Simulation summary

formula & space group & case & functional & result \\
\hline
cubic GaAs & - & +0.8% uniaxial strain along [110] & PBE+D3(BJ) & lowest optical phonon at the zone centre (negative if imaginary) 266.1 cm⁻¹ \\
Ti1 W1 & #65 & +2% biaxial strain in the (001) plane, other dimensions held & EAM (force field) & lowest optical phonon at the zone centre (negative if imaginary) 89.83 cm⁻¹ \\
Al1 Nb1 O4 & #60 & - & PBEsol & lowest optical phonon at the zone centre (negative if imaginary) 94.74 cm⁻¹; mean electronic relative permittivity 5.523; long-wavelength refractive index (mean over directions) 2.350 \\
Bi3SbSe6 & R3m & - & SevenNet-0+D3(BJ) (machine-learned potential) & lowest optical phonon at the zone centre (negative if imaginary) 18.09 cm⁻¹ \\